r2SCAN with semicore states gives an O atom (bonded to 3 In and 1 Zn at 2.04 to 2.27 Å) in amorphous In-Zn oxide (In:Zn = 2:1) (defect-free, quenched sample 8) (remark: such values missed their lab check; a learned potential made the glass) a ¹⁷O quadrupole coupling C_Q (eQV_zz/h) of 2.22 MHz.
DFT-r2SCAN predicts that an O atom (of a hydroxyl; neighbours Ga at 1.85 Å (which has 4 O), In at 2.27 Å (6 O), In at 2.40 Å (6 O); H at 0.977 Å; 0.98 Å from the defect) at interstitial H (charge -1; as a hydroxyl; nearest metals Ga at 2.3 Å, In at 2.6 Å, In at 2.8 Å, Ga at 3.0 Å and In at 3.3 Å) in indium gallium oxide (amorphous, 3 In per 1 Ga) (remark: such values missed their lab check; a learned potential made the glass; the structure isn't a minimum in HSE06; it may ionize in a larger cell; metals trap two of the electrons, and in HSE06 such forms are almost never as stable as charge +1; includes a lasting rearrangement of the glass) has a ¹⁷O quadrupole coupling C_Q (eQV_zz/h) of -5.21 MHz and an EFG tensor asymmetry of 0.73.
LAK on r2SCAN geometries gives an O atom (bonded to 3 Ga at 1.83 to 2.00 Å) in amorphous Ga-Zn oxide (Ga:Zn = 5:1) (defect-free, quenched sample 4) (remark: such values missed their lab check; a learned potential made the glass; the sign means little, as η is near 1) a ¹⁷O quadrupole coupling C_Q (eQV_zz/h) of 4.13 MHz.
LAK on r2SCAN geometries predicts that an O atom (bonded to 3 In and 1 Ga; 3.68 Å from the defect) at an O vacancy (charge 0; the missing O was bonded to 3 In and 1 Ga; nearest metals In at 1.7 Å, Ga at 2.1 Å, In at 2.3 Å, In at 2.4 Å and Ga at 3.0 Å) in indium gallium oxide (amorphous, 1 In per 2 Ga) (remark: such values missed their lab check; a learned potential made the glass) has a ¹⁷O quadrupole coupling C_Q (eQV_zz/h) of 1.38 MHz.
DFT-r2SCAN gives an O atom (bonded to 2 In and 1 Ga; 3.08 Å from the defect) at an O vacancy holding one H (charge +1; as H on metal; the missing O was bonded to 3 In; nearest metals In at 2.1 Å, In at 2.3 Å, In at 2.5 Å, In at 3.1 Å and In at 3.2 Å) in amorphous In-Ga-Zn oxide (In:Ga:Zn = 4:1:1) (remark: such values missed their lab check; a learned potential made the glass) a ¹⁷O quadrupole coupling C_Q (eQV_zz/h) of 6.07 MHz and an EFG tensor asymmetry of 0.15.
DFT-r2SCAN gives an O atom (bonded to 3 Ga; 2.87 Å from the defect) at an O vacancy (charge +2; the missing O was bonded to 3 Ga; nearest metals Ga at 2.0 Å, Ga at 2.0 Å, Ga at 2.3 Å, Ga at 2.8 Å and Ga at 3.0 Å) in indium gallium oxide (amorphous, 1 In per 5 Ga) (remark: such values missed their lab check; a learned potential made the glass) a ¹⁷O quadrupole coupling C_Q (eQV_zz/h) of 5.31 MHz and an EFG tensor asymmetry of 0.12.
DFT-r2SCAN predicts that an O atom (bonded to 1 In and 2 Ga; 2.68 Å from the defect) at interstitial H (charge -1; as H on metal; nearest metals In at 1.8 Å, In at 2.0 Å, Ga at 3.2 Å, Zn at 3.3 Å and Ga at 3.5 Å) in amorphous 3:1:1 indium-gallium-zinc oxide (remark: such values missed their lab check; a learned potential made the glass; usually not the lowest form at this charge) has a ¹⁷O quadrupole coupling C_Q (eQV_zz/h) of 5.66 MHz and an EFG tensor asymmetry of 0.60.
HSE06 on r2SCAN geometries gives an O atom (bonded to 2 Ga; to 2 Ga and 1 Zn without the defect; 1.49 Å from the defect) at interstitial H (charge +1; as a hydroxyl; nearest metals Ga at 2.3 Å, Zn at 2.4 Å, Ga at 2.4 Å, Ga at 2.6 Å and Zn at 2.7 Å) in gallium zinc oxide (amorphous, 1 Ga per 2 Zn) (remark: such values missed their lab check; a learned potential made the glass) a ¹⁷O quadrupole coupling C_Q (eQV_zz/h) of -3.94 MHz.
HSE06 on r2SCAN geometries gives an O atom (bonded to 4 In; to 3 In without the defect; 3.78 Å from the defect) at interstitial H (charge +1; as a hydroxyl; nearest metals In at 2.6 Å, In at 2.6 Å, Zn at 2.7 Å, In at 2.8 Å and In at 3.3 Å) in amorphous 10:1:1 indium-gallium-zinc oxide (remark: such values missed their lab check; a learned potential made the glass) a ¹⁷O quadrupole coupling C_Q (eQV_zz/h) of 2.45 MHz.
LAK on r2SCAN geometries predicts that an O atom (bonded to 2 Ga and 1 Zn; 3.30 Å from the defect) at interstitial H (charge -1; as H on metal; nearest metals Ga at 1.6 Å, Ga at 2.5 Å, Zn at 2.7 Å, Ga at 2.8 Å and Zn at 3.0 Å) in gallium zinc oxide (amorphous, 1 Ga per 1 Zn) (remark: such values missed their lab check; a learned potential made the glass; usually not the lowest form at this charge; includes a lasting rearrangement of the glass) has a ¹⁷O quadrupole coupling C_Q (eQV_zz/h) of 4.25 MHz.
LAK on r2SCAN geometries gives an O atom (bonded to 2 In, 1 Ga and 1 Zn; 2.63 Å from the defect) at an O vacancy with one H 2.5 Å away (charge -1; as H on metal; the missing O was bonded to 3 In; the metals nearest to the vacant site are In at 1.9 Å, In at 2.2 Å, In at 2.4 Å, In at 2.5 Å and Ga at 3.6 Å) in amorphous 5:1:6 indium-gallium-zinc oxide (remark: such values missed their lab check; a learned potential made the glass; it may ionize in a larger cell; metals trap two of the electrons, and in HSE06 such forms are almost never as stable as charge +1; includes a lasting rearrangement of the glass) a ¹⁷O quadrupole coupling C_Q (eQV_zz/h) of 1.73 MHz.
LAK on r2SCAN geometries predicts that an O atom (bonded to 4 Zn; 3.05 Å from the defect) at an O vacancy with one H 2.5 Å away (charge -1; as H on metal; the missing O was bonded to 1 Ga and 3 Zn; the metals nearest to the vacant site are Ga at 1.6 Å, Zn at 1.6 Å, Zn at 1.7 Å, Zn at 2.5 Å and Ga at 3.2 Å) in gallium zinc oxide (amorphous, 1 Ga per 5 Zn) (remark: such values missed their lab check; a learned potential made the glass; metals trap two of the electrons, and in HSE06 such forms are almost never as stable as charge +1) has a ¹⁷O quadrupole coupling C_Q (eQV_zz/h) of -1.17 MHz.
r2SCAN with semicore states predicts that an O atom (bonded to 2 In and 1 Zn at 1.92 to 2.04 Å) in amorphous 2:1:3 indium-gallium-zinc oxide (defect-free quenched configuration #7) (remark: such values missed their lab check; a learned potential made the glass) has a ¹⁷O quadrupole coupling C_Q (eQV_zz/h) of 5.27 MHz.
r2SCAN with semicore states gives an O atom (bonded to 2 Ga and 1 Zn at 1.83 to 1.91 Å) in gallium zinc oxide (amorphous, 2 Ga per 1 Zn) (defect-free quenched configuration #3) (remark: such values missed their lab check; a learned potential made the glass) a ¹⁷O quadrupole coupling C_Q (eQV_zz/h) of 6.70 MHz.
DFT-r2SCAN gives an O atom (bonded to 2 Ga and 1 Zn; 3.10 Å from the defect) at an O vacancy (charge 0; the missing O was bonded to 1 In, 1 Ga and 1 Zn; nearest metals Ga at 1.5 Å, In at 1.6 Å, Zn at 2.2 Å, Ga at 3.3 Å and Ga at 3.6 Å) in amorphous 1:4:1 indium-gallium-zinc oxide (remark: such values missed their lab check; a learned potential made the glass) a ¹⁷O quadrupole coupling C_Q (eQV_zz/h) of 6.16 MHz and an EFG tensor asymmetry of 0.41.
DFT-r2SCAN gives an O atom (bonded to 1 In, 1 Ga and 1 Zn; to 1 In, 1 Ga and 2 Zn without the defect; 3.64 Å from the defect) at interstitial H (charge -1; as a hydroxyl; nearest metals Zn at 2.6 Å, Zn at 2.7 Å, In at 2.7 Å, Ga at 3.0 Å and Zn at 3.2 Å) in amorphous 2:1:2 indium-gallium-zinc oxide (remark: such values missed their lab check; a learned potential made the glass; it may ionize in a larger cell; metals trap two of the electrons, and in HSE06 such forms are almost never as stable as charge +1; includes a lasting rearrangement of the glass) a ¹⁷O quadrupole coupling C_Q (eQV_zz/h) of 4.98 MHz and an EFG tensor asymmetry of 0.75.
HSE06 on r2SCAN geometries predicts that an O atom (bonded to 1 Ga and 3 Zn; 3.55 Å from the defect) at an O vacancy holding one H (charge -1; as H on metal; the missing O was bonded to 1 Ga and 2 Zn; nearest metals Zn at 1.6 Å, Ga at 1.7 Å, Zn at 2.1 Å, Zn at 3.2 Å and Ga at 3.3 Å) in amorphous 1:1:2 indium-gallium-zinc oxide (remark: such values missed their lab check; a learned potential made the glass; it may ionize in a larger cell; metals trap two of the electrons, and in HSE06 such forms are almost never as stable as charge +1) has a ¹⁷O quadrupole coupling C_Q (eQV_zz/h) of 1.93 MHz.
HSE06 on r2SCAN geometries gives an O atom (bonded to 1 In and 2 Ga; 3.36 Å from the defect) at interstitial H (charge +1; as a hydroxyl; nearest metals Ga at 2.5 Å, In at 2.7 Å, In at 2.7 Å, Ga at 2.8 Å and In at 3.1 Å) in indium gallium oxide (amorphous, 1 In per 1 Ga) (remark: such values missed their lab check; a learned potential made the glass) a ¹⁷O quadrupole coupling C_Q (eQV_zz/h) of 4.97 MHz.
DFT-r2SCAN predicts that an O atom (bonded to 1 In, 1 Ga and 1 Zn; to 2 In, 1 Ga and 1 Zn without the defect; 2.81 Å from the defect) at an O vacancy (charge +2; the missing O was bonded to 3 In; nearest metals In at 2.1 Å, In at 2.2 Å, In at 2.4 Å, Ga at 3.2 Å and In at 3.3 Å) in glassy InGaZnO₄ (remark: such values missed their lab check; a learned potential made the glass; the sign means little, as η is near 1) has a ¹⁷O quadrupole coupling C_Q (eQV_zz/h) of -3.63 MHz and an EFG tensor asymmetry of 0.95.
LAK on r2SCAN geometries predicts that an O atom (bonded to 2 In and 1 Ga; 2.99 Å from the defect) at interstitial H (charge +1; as a hydroxyl; nearest metals Ga at 2.4 Å, In at 2.5 Å, Ga at 2.5 Å, Ga at 2.8 Å and Ga at 3.0 Å) in amorphous 2:3:1 indium-gallium-zinc oxide (remark: such values missed their lab check; a learned potential made the glass; includes a lasting rearrangement of the glass) has a ¹⁷O quadrupole coupling C_Q (eQV_zz/h) of 5.56 MHz.
HSE06 on r2SCAN geometries predicts that an O atom (bonded to 1 In, 2 Ga and 1 Zn; 3.66 Å from the defect) at interstitial H (charge -1; as H on metal; nearest metals Zn at 1.8 Å, In at 2.0 Å, Zn at 2.6 Å, Ga at 2.8 Å and Ga at 2.9 Å) in amorphous 1:3:2 indium-gallium-zinc oxide (remark: such values missed their lab check; a learned potential made the glass; usually not the lowest form at this charge) has a ¹⁷O quadrupole coupling C_Q (eQV_zz/h) of -2.23 MHz.
LAK on r2SCAN geometries predicts that an O atom (bonded to 2 In and 1 Ga; to 3 In and 1 Ga without the defect; 2.49 Å from the defect) at an O vacancy with one H 2.8 Å away (charge -1; as H on metal; the missing O was bonded to 1 In, 1 Ga and 2 Zn; the metals nearest to the vacant site are Ga at 1.5 Å, In at 1.8 Å, Zn at 2.7 Å, Zn at 2.9 Å and Zn at 3.0 Å) in amorphous 3:1:2 indium-gallium-zinc oxide (remark: such values missed their lab check; a learned potential made the glass; it may ionize in a larger cell; metals trap two of the electrons, and in HSE06 such forms are almost never as stable as charge +1) has a ¹⁷O quadrupole coupling C_Q (eQV_zz/h) of -3.18 MHz.
LAK on r2SCAN geometries gives an O atom (bonded to 2 In and 1 Ga; 3.31 Å from the defect) at interstitial H (charge +1; as a hydroxyl; nearest metals In at 2.6 Å, Zn at 2.7 Å, In at 2.8 Å, Zn at 2.9 Å and In at 3.0 Å) in amorphous 1:2:1 indium-gallium-zinc oxide (remark: such values missed their lab check; a learned potential made the glass) a ¹⁷O quadrupole coupling C_Q (eQV_zz/h) of 5.07 MHz.
HSE06 on r2SCAN geometries predicts that an O atom (bonded to 3 Ga; 3.39 Å from the defect) at interstitial H (charge -1; as a hydroxyl; nearest metals Ga at 2.4 Å, Ga at 2.6 Å, Ga at 2.8 Å, Ga at 2.8 Å and Ga at 2.9 Å) in glassy Ga₂O₃ (remark: such values missed their lab check; a learned potential made the glass; metals trap two of the electrons) has a ¹⁷O quadrupole coupling C_Q (eQV_zz/h) of 6.01 MHz.